Simulation summary

Ca2Pd3Ge2 (C2/m) / r2SCAN / width of hyperbolic range: 0.27 eV / mean interband ε2 from 800 to 2500 nm: 35